{"compound": "the aqueous conversion of [Ti(C6H5O)(OH)3(H2O)] (distorted trigonal bipyramidal, singlet, ligand bound by 1 phenolic O) to [Ti(C6H6O)(OH)4] (trigonal bipyramidal, singlet, ligand bound by 1 phenolic OH)", "system": "balanced by liquid water; ligand, in any protonation state: phenolate", "method": "ωB97M-V/SMD//B3LYP-D4 with no outer waters", "remark": "not checked against measurements", "standard Gibbs energy change at 25 °C [kJ mol⁻¹]": 14.4}
{"compound": "freestanding (11-20)-oriented α-Al2O3 (corundum structure, R-3c) film 4 cation layers thick", "system": "indices defined for lattice constants 4.8, 4.8, 13.0 Å, nothing adsorbed", "method": "r²SCAN+rVV10", "remark": "not checked against measurements", "mean effective coordination number CN_eff for cation plane 1 from the top surface and its counterpart from the bottom surface": 4.5, "mean effective coordination number CN_eff for cation plane 2 from the top surface and its counterpart from the bottom surface": 5.7}
{"compound": "zinc and hafnium co-doped AlN, rocksalt phase, at 12.5% and 12.5% of the cation sites, respectively", "system": "unstressed, disorder represented by a single Al36Zn6Hf6N48 quasirandom cell", "method": "HSE06 on r²SCAN+rVV10 geometries", "remark": "not checked against measurements", "VBM position with the wurtzite VBM as zero, anion-aligned [eV]": 0.11, "conduction band edge position relative to the wurtzite conduction band edge, aligned at the anions [eV]": -0.06}
{"compound": "H2* on Si/Ti-terminated Ti5Si3(0001)", "method": "rev-vdW-DF2", "remark": "the program warned about an electronic state", "shortest H–Ti bond length between adsorbate and surface [Å]": 2.03, "intramolecular H–H bond length of the adsorbed species [Å]": 0.80}
{"compound": "Ti-substituted Pca2₁ ZrO2, 18.8% of cation sites", "system": "cell and ions relaxed to zero stress, single Zr26Ti6O64 SQS cell, single-domain state, 1 along the long axis, 3 along P measured from the fluorite phase", "method": "DFT (PBEsol)", "remark": "not checked against measurements; uncertain, as one strain is very soft; functionals disagree widely", "piezoelectric coefficient d33 [pm/V]": -6.1}
{"compound": "C", "space_group": "Fd-3m", "system": "Si on C's site next to interstitial H, charge +1, C1 symmetry, local vibrational mode: the highest of 2, an asymmetric C-H-C stretch", "method": "RPBE at r²SCAN's lattice", "remark": "rough, as the stretch pulls hard on its neighbours", "harmonic wavenumber for a supercell of 96 lattice sites with single-k-point sampling [1/cm]": 2988}
{"compound": "(0001) surface of β-Si3N4 covered by 6.0 NH2 and 6.0 NH per nm²", "system": "reaction N-H* + Si(nPr)Cl3 → N-Si(nPr)Cl2* + HCl (first ligand exchange), cell cross-section 1.50 nm² parallel to the surface", "method": "rev-vdW-DF2//r²SCAN+rVV10", "remark": "not checked against measurements; other bonds change too", "reaction energy ΔE, separated reactants → separated products [eV]": -0.13, "E_rxn with the gaseous product still adsorbed, relative to the separated reactants [eV]": -1.10, "energy of desorption of the gaseous product [eV]": 0.98}
{"compound": "the gas-phase dissociation CdS⁻ → Cd + S⁻", "method": "ωB97M-V//ωB97X-D3(BJ)", "remark": "not checked against measurements", "ΔE_diss(0 K) [eV]": 1.29}
{"compound": "reduced-density amorphous InGaZnO4 (ρ = 5.53 g cm⁻³)", "system": "O atom (bonded to 2 Ga and 1 Zn; 2.50 Å from the defect) at interstitial H (charge +1; as a hydroxyl; nearest metals In at 2.5 Å, Zn at 2.6 Å, Zn at 2.8 Å, Ga at 2.9 Å and Zn at 3.2 Å)", "method": "HSE06 on r²SCAN geometries", "remark": "such values missed their lab check; a learned potential made the glass", "¹⁷O QCC (C_Q) [MHz]": 4.96}
{"compound": "clean C54-TiSi2(001)", "system": "reaction SiMe3(NMe2) → C5H14NSi* + H* (by C-H scission; SiMe3(NMe2) = (dimethylamino)trimethylsilane), cell footprint 1.57 nm²", "method": "r²SCAN+rVV10", "remark": "not checked against measurements; other bonds change too; the slab has a lower form", "ΔE_rxn (separated reactants → adsorbed products) [eV]": -0.45}
{"compound": "the gas-phase dissociative ionization e⁻ + RuCpCl(CO)2 → RuCp(CO)2⁺ + Cl + 2 e⁻", "method": "ωB97M-V//ωB97X-D3(BJ)", "remark": "not checked against measurements", "thermodynamic threshold (T = 0 K) [eV]": 10.15}
{"compound": "wurtzite AlN", "space_group": "P63mc", "system": "Ge on Al's site next to a vacancy of N, charge +2", "method": "r2SCAN meta-GGA", "N Bader charge (mean of 2 atoms, 3.6 Å from defect centre) [e]": -2.42, "N Bader charge (mean of 2 atoms, 3.8 Å from defect centre) [e]": -2.41}
{"compound": "NiAl", "space_group": "Pm-3m, #221", "system": "point defect Mo_Al", "method": "r2SCAN meta-GGA", "remark": "not checked against measurements", "E_sol(Mo), μ_Mo = E_bulk(Mo), μ_Al = E_bulk(Al) [eV]": 2.45}
{"compound": "aqueous speciation reaction [Ti(C2H3O2)(OH)3(H2O)] + H2O = [TiO(C2H3O2)(OH)2(H2O)2]^- + H^+", "system": "ligand, in any protonation state: acetate", "method": "ωB97M-V/SMD//B3LYP-D4 with 12 explicit outer waters plus a DLPNO-CCSD(T) correction found without them", "remark": "the same calculation in ωB97M-V/SMD missed its lab check; the method's mean absolute error on like measurements is 1.9 log units", "pK_a at 25 °C": 2.7}
{"compound": "Si dangling bond (backed by two Si and one O) with added H near the interface of La-doped HfO2/SiO2 on Si(001)", "system": "distance from interface 1 0.5 Å, within Si, upper (001) face adjoining SiO2", "method": "r2SCAN meta-GGA", "remark": "one site in one model; a lower structure may be missing; the same calculation in HSE06 missed its lab check", "passivation reaction energy referenced to molecular H2 (EF at Si mid-gap, negative = exothermic) [eV]": -1.32}
{"compound": "gas-phase reaction Sn(NEt2)4 + NH3 → Sn(NH2)(NEt2)3 + HNEt2", "method": "ωB97M-V//PBE0-D3(BJ)", "remark": "not checked against measurements", "molar enthalpy of reaction, Δ_rH_m, at 298 K [kJ mol⁻¹]": -2.4, "Gibbs energy change on reaction at 298 K and 1 bar [kJ mol⁻¹]": -19, "Gibbs energy change on reaction at 500 K and 1 bar [kJ mol⁻¹]": -30, "Gibbs energy change on reaction at 700 K and 1 bar [kJ mol⁻¹]": -42}
{"compound": "the gas-phase dissociative ionization e⁻ + SiH(OEt)3 → Si(OEt)3 + H⁺ + 2 e⁻", "method": "PBE0-D3(BJ)//ωB97X-D3(BJ)", "remark": "not checked against measurements", "thermodynamic threshold (T = 0 K) [eV]": 17.55}
{"compound": "gallium zinc oxide (amorphous, 1 Ga per 2 Zn)", "system": "O atom (bonded to 2 Ga and 1 Zn; 3.84 Å from the defect) at an O vacancy (charge +2; the missing O was bonded to 4 Zn; nearest metals Zn at 2.2 Å, Zn at 2.6 Å, Zn at 3.0 Å, Ga at 3.1 Å and Zn at 3.2 Å)", "method": "HSE06 on r²SCAN geometries", "remark": "such values missed their lab check; a learned potential made the glass", "¹⁷O QCC (C_Q) [MHz]": 5.40}
{"compound": "wurtzite Al0.67Sc0.33N(0001) capacitor with short-circuited Nb(110) electrodes", "system": "bcc niobium constrained to the film's in-plane cell, ordered alloy 8 cationic layers thick with minority cations along zigzag chains, one domain, sharp interfaces", "method": "PBEsol on r²SCAN+rVV10 geometries", "remark": "not checked against measurements; the electrode is strained by up to 5.1%", "internal electric field along the film normal (positive along the polarization) [MV/cm]": 0.5}
{"compound": "bare Mo(110)", "system": "F atom (bonded to C, and to Mo of the surface; F-C 1.45 Å, F-surface Mo 2.34 Å; one of 2 alike) of intact adsorbed hexafluorobutadiene, coverage 0.89 per nm²", "method": "r²SCAN+rVV10", "remark": "at best metastable, as a reacted form is lower", "vertical position with respect to the top non-H surface atom prior to adsorption [Å]": 2.3}
{"compound": "the gas-phase dissociative electron attachment e⁻ + Sn(iPr)(NMe2) → Sn(iPr) + NMe2⁻", "method": "PBE0-D3(BJ)//ωB97X-D3(BJ)", "remark": "not checked against measurements", "thermodynamic threshold (T = 0 K) [eV]": 2.21}
{"compound": "amorphous Ga2O3", "system": "O atom (neighbours Ga at 1.86 Å (which has 4 O), Ga at 2.01 Å (4 O), Ga at 2.05 Å (5 O), Ga at 2.29 Å (4 O); 2.35 Å from the defect) at an O vacancy holding one H (charge 0; as H on metal; the missing O was bonded to 3 Ga; nearest metals Ga at 1.7 Å, Ga at 1.9 Å, Ga at 2.1 Å, Ga at 2.8 Å and Ga at 3.1 Å)", "method": "LAK on r²SCAN geometries", "remark": "a learned potential made the glass; this form is never the stable one in HSE06", "integrated s spin density within the atom's PAW sphere [electrons]": 0.022, "on-site p spin magnetisation within the PAW radius [electrons]": 0.081}
{"compound": "rock salt MgO", "system": "point defect Y_Mg, charge +1, defect conc. 1E20 cm-3, w/o free-carrier scattering", "method": "r²SCAN + T-matrix and Boltzmann transport", "remark": "this method missed its lab check on dopants that give free carriers; the defect's scattering is probably a little low", "relative reduction in κph (300 K) [%]": 26, "300 K thermal resistivity rise due to defects [m K/kW]": 6.6}
{"compound": "bare W(110)", "system": "reaction Hf(OtBu)4 → Hf(OtBu)3* + OtBu* (Hf(OtBu)4 = tetrakis(tert-butoxo)hafnium), 1.48 nm² cell", "method": "optB88-vdW//r²SCAN+rVV10", "remark": "not checked against measurements", "reaction energy to the adsorbed products relative to the separated reactants (annealed surface) [eV]": -3.26}